Calculated properties

crystal & symmetry & system & functional & remark & result \\
\hline
Ba$_3$MgAg$_2$(110) surface & P4/mmm, No. 123 & 5.7 Å thick film & r2SCAN meta-GGA & - & average nearest-neighbor distance 3.298 Å; z$_{max}$ − z$_{min}$ of the slab's atomic positions 3.353 Å; shortest interatomic distance 3.264 Å \\
NbPt$_2$(110) surface & I4/mmm, No. 139 & 9.6 Å thick film & r2SCAN meta-GGA & - & average nearest-neighbor distance 2.691 Å; z$_{max}$ − z$_{min}$ of the slab's atomic positions 7.077 Å; shortest interatomic distance 2.678 Å \\
Cs$_2$CaClI$_3$(100) surface & Immm, No. 71 & 10.7 Å thick film & HSE06 hybrid DFT & - & average nearest-neighbor distance 3.205 Å; z$_{max}$ − z$_{min}$ of the slab's atomic positions 8.777 Å; shortest interatomic distance 2.622 Å \\
Cu2SnS3 & Imm2 & (010) surface, 22.8 Å film & r2SCAN meta-GGA & - & average nearest-neighbor distance 2.296 Å; z$_{max}$ − z$_{min}$ of the slab's atomic positions 21.40 Å; shortest interatomic distance 2.226 Å \\
LaYPd$_2$In$_4$(010) surface & Amm2, No. 38 & 6.8 Å thick film & r2SCAN meta-GGA & - & average nearest-neighbor distance 2.808 Å; z$_{max}$ − z$_{min}$ of the slab's atomic positions 4.833 Å; shortest interatomic distance 2.715 Å \\
RbK2P & #225 & (110) face, film 16.8 angstroms in thickness & HSE06 hybrid DFT & - & average nearest-neighbor distance 3.389 Å; z$_{max}$ − z$_{min}$ of the slab's atomic positions 15.16 Å; shortest interatomic distance 3.342 Å \\
Mn$_3$Ga & - & (10$\bar{1}$0) slab, t ≈ 9 Å, outermost Ga atoms replaced with Al & GGA-PBEsol & doubtful & average nearest-neighbor distance 2.417 Å; thickness between the outermost atoms 7.725 Å; distance from a substituted site to the nearest host atom in the film 2.537 Å \\
V$_4$CrIr$_5$(101) surface & P4/mmm, No. 123 & 10.7 Å thick film & r2SCAN meta-GGA & - & average nearest-neighbor distance 2.505 Å; z$_{max}$ − z$_{min}$ of the slab's atomic positions 9.922 Å; shortest interatomic distance 2.393 Å \\
InSiTe$_3$ & P$\bar{3}$1m, No. 162 & ultrathin sheet, number of layers: 2 & HSE06+D3 & - & average nearest-neighbor distance 2.561 Å; thickness between the outermost atoms 11.05 Å; mean interlayer d-spacing 7.273 Å \\
Ge$_2$SbTe$_4$(110) surface & C2/m, No. 12 & 7.8 Å thick film & r2SCAN meta-GGA & - & average nearest-neighbor distance 2.754 Å; z$_{max}$ − z$_{min}$ of the slab's atomic positions 6.875 Å; shortest interatomic distance 2.634 Å \\
Ni$_3$In(100) surface & I4/mmm, No. 139 & 3.8 Å thick film & GGA-PBEsol & - & average nearest-neighbor distance 2.430 Å; z$_{max}$ − z$_{min}$ of the slab's atomic positions 2.705 Å; shortest interatomic distance 2.370 Å \\
L12 Fe$_3$Ge(111) surface & - & 6.2 Å thick film & GGA-PBEsol & - & average nearest-neighbor distance 2.499 Å; z$_{max}$ − z$_{min}$ of the slab's atomic positions 4.525 Å; shortest interatomic distance 2.486 Å \\
TlCrVI6 & P312 & (11-20) surface, 14.2 Å film & GGA-PBEsol & - & average nearest-neighbor distance 2.759 Å; z$_{max}$ − z$_{min}$ of the slab's atomic positions 14.03 Å; shortest interatomic distance 2.614 Å \\
K2HgSnSe4 & I-42m & (001) surface, 10.4 Å film & HSE06 hybrid DFT & - & average nearest-neighbor distance 2.734 Å; z$_{max}$ − z$_{min}$ of the slab's atomic positions 9.765 Å; shortest interatomic distance 2.484 Å \\
YNiCuSi$_2$(100) surface & I$\bar{4}$m2, No. 119 & 5.9 Å thick film & r2SCAN meta-GGA & - & average nearest-neighbor distance 2.409 Å; z$_{max}$ − z$_{min}$ of the slab's atomic positions 4.355 Å; shortest interatomic distance 2.225 Å \\
Hf3Zr2C5 & I4/mmm & (110) surface, 6.9 Å film & r2SCAN meta-GGA & - & average nearest-neighbor distance 2.273 Å; z$_{max}$ − z$_{min}$ of the slab's atomic positions 4.628 Å; shortest interatomic distance 2.228 Å \\
Ta$_3$Mo & - & (001) slab, thickness ≈ 11 Å, indexed as {332} in the underlying cubic cell, Nb substituted for the outermost Ta & GGA-PBEsol & - & average nearest-neighbor distance 2.671 Å; thickness between the outermost atoms 9.830 Å; distance from a substituted site to the nearest host atom in the film 2.585 Å \\
K2LiScCl6 & I4/m & (100) surface, 13.8 Å film & HSE06 hybrid DFT & - & average nearest-neighbor distance 2.553 Å; z$_{max}$ − z$_{min}$ of the slab's atomic positions 13.40 Å; shortest interatomic distance 2.215 Å \\
Sn2S3Se & C2/m & sheet, 2 layers & HSE06+D3 & - & average nearest-neighbor distance 2.579 Å; thickness between the outermost atoms 9.513 Å; mean interlayer d-spacing 6.246 Å \\
Pd$_3$AuSn$_6$(11$\bar{2}$0) surface & R$\bar{3}$m, No. 166 & 8.8 Å thick film & r2SCAN meta-GGA & - & average nearest-neighbor distance 2.710 Å; z$_{max}$ − z$_{min}$ of the slab's atomic positions 6.985 Å; shortest interatomic distance 2.615 Å \\
Zr4PtCu & - & (100) film, about 10 Å thick, with Hf for the outermost Zr & GGA-PBEsol & - & average nearest-neighbor distance 2.692 Å; thickness between the outermost atoms 8.060 Å; distance from a substituted site to the nearest host atom in the film 2.628 Å \\
ScTlGeBr6 & P312 & (11-20) surface, 7.0 Å film & HSE06 hybrid DFT & - & average nearest-neighbor distance 2.601 Å; z$_{max}$ − z$_{min}$ of the slab's atomic positions 6.216 Å; shortest interatomic distance 2.446 Å \\
SrIrIn2Ga2 & Pmma & (001) surface, 7.3 Å film & r2SCAN meta-GGA & - & average nearest-neighbor distance 2.721 Å; z$_{max}$ − z$_{min}$ of the slab's atomic positions 5.500 Å; shortest interatomic distance 2.386 Å \\
NiAlNO(101) surface & P4/nmm, No. 129 & 12.5 Å thick film & r2SCAN meta-GGA & - & average nearest-neighbor distance 1.864 Å; z$_{max}$ − z$_{min}$ of the slab's atomic positions 10.57 Å; shortest interatomic distance 1.832 Å \\